First-principles data

We ran DFT (r2SCAN) on GeF$_3$ (P$\bar{1}$, no. 2) and found that its density is 4.01 g/cm³, its energy above competing phases is -10 meV/atom and its cohesive energy is 4.07 eV/atom.
When In$_4$Sn (I4/m, no. 87) is calculated with r2SCAN+rVV10, the width of the hyperbolic range of photon energy is 0.00 eV, the chroma C* is 0.00, the lightness L* is 95, the redness a* is 0.00, the yellowness b* is 0.00 and the least plasma energy over polarisations is 9.16 eV.
When cubic Ag$_2$O (Pn$\bar{3}$m, no. 224) is calculated with hybrid DFT (HSE06), the computed band gap is 1.1 eV. In the lab, it shows a band gap of 1.2 eV.
When Zr2TcAg (Fm-3m) is calculated with PBEsol with the coupling to phonons, the Sommerfeld coefficient γ is 12.03 mJ/(mol K²).
We ran DFT (r2SCAN) on TiNbB$_4$ (Immm, no. 71) and found that its highest vibration at Γ, without the longitudinal shift is 867 cm⁻¹, its lowest optical vibration is 250 cm⁻¹ and its root-mean-square frequency of the vibrations is 552 cm⁻¹.
We ran DFT (r2SCAN) on CeTh$_2$O$_4$Se$_2$ (I4mm, no. 107) and found that its highest zone-centre line's slope with pressure is 3.41 cm⁻¹ per GPa, its highest zone-centre line's Grüneisen parameter is 0.75, its highest Raman-active line's slope with pressure is 3.41 cm⁻¹ per GPa, its least Grüneisen parameter of a zone-centre line above 50 cm⁻¹ is 0.75, its bulk modulus under hydrostatic pressure is 127 GPa and its highest vibration at Γ, without the longitudinal shift is 575 cm⁻¹.
When NaBiCr$_2$O$_8$ (I$\bar{4}$m2, no. 119) is calculated with DFT (r2SCAN), the formation energy is -1.8 eV/atom.
When orthorhombic KCdF3 (Pnma) is calculated with DFT (r2SCAN), the density is 4.28 g/cm³, the energy above competing phases is -19 meV/atom and the cohesive energy is 3.62 eV/atom.